SnPtSe$_{4}$ (P$\bar{3}$m1, trigonal), point defect Bi$_{\mathrm{Se}}$ (site 4 of 4), 1 in 24 by DFT (LDA) -> near-Fermi-level density of states (DOS, window half-width ≈ 0.4 eV) 0.321 states/eV per atom
BaRh$_{2}$Zn$_{2}$ (I4/mmm, tetragonal) by DFT-PBEsol -> near-Fermi-level density of states (DOS, window half-width ≈ 0.4 eV) 0.597 states/eV per atom
MgZnGaAl$_{2}$ (I4mm, tetragonal), point defect In$_{\mathrm{Al}}$, 1 in 10 by DFT (LDA) -> near-Fermi-level density of states (DOS, window half-width ≈ 0.4 eV) 0.237 states/eV per atom
ScS (P6$_{3}$/mmc, hexagonal), (11$\bar{2}$0) surface, 5.4 Å film by DFT (r2SCAN) -> near-Fermi-level density of states (DOS, window half-width ≈ 0.4 eV) 0.529 states/eV per atom
Y$_{2}$CrFe (R3m, rhombohedral), point defect Ni$_{\mathrm{Cr}}$, 1 in 7 by DFT (LDA) -> near-Fermi-level density of states (DOS, window half-width ≈ 0.4 eV) 1.209 states/eV per atom
SrCaSi4 (I-4m2), Mg substituting for Ca, 1 in 5 by DFT (r2SCAN) -> near-Fermi-level density of states (DOS, window half-width ≈ 0.4 eV) 0.278 states/eV per atom
Ti$_{4}$BiN$_{2}$S (P$\bar{6}$m2, hexagonal), neutral point defect Ti$_{\mathrm{Bi}}$, 32-atom cell by AM05 -> near-Fermi-level density of states (DOS, window half-width ≈ 0.4 eV) 0.576 states/eV per atom
kagome metal KV$_{3}$Sb$_{5}$, point defect As$_{\mathrm{Sb}}$ (3-fold site), 1 in 15 by HISS -> near-Fermi-level density of states (DOS, window half-width ≈ 0.4 eV) 0.412 states/eV per atom